DFT results

## LuAgPb [P6_3mc]
PBEsol results
volume: 23.1 Å³/atom

## MgHgSe2 [I-42d]
r²SCANh results
calculated smallest direct gap: 1.738 eV

## PdAu2Zn5 [I4/mmm], at 12 gigapascals
r2SCAN results
density of states within about 0.2 eV of the Fermi level: 0.201 states/eV per atom

## Ag3P11 [Cm], -4.5% biaxial strain in the (001) plane
PBEsol results
mean electron effective mass: 0.41 m_e

## CaCu2SiSe3Te [Amm2], Cm atomic arrangement with 41% mixed pairs
rMS-RPBEl results
remark: doubtful: it includes the strain energy of another functional's geometry
formation energy: -0.54 eV/atom

## InGaAl4Sb2As4 [C2/m]
vdW-DF-cx results
density of states within about 0.4 eV of the Fermi level: 0.423 states/eV per atom

## AlSCl [R3m], +1.6% axial strain along [11-20] at fixed cross-section
rev-vdW-DF2 results
onset of strong absorption (10 per μm): 4.699 eV
reflectance at 589 nm: 13.46 %
refractive index at 589 nm: 2.159
extinction coefficient at 589 nm: 0.000
refractive index at 193 nm: 2.154
extinction coefficient at 193 nm: 1.567

## ZrWCrC [P-6m2]
r2SCAN results
density of states within about 0.2 eV of the Fermi level: 0.965 states/eV per atom